Formula & Symmetry & Functional & B_0 [GPa] \\
\hline
CoSb2 & Pa-3 & DFT-PBE & 97 \\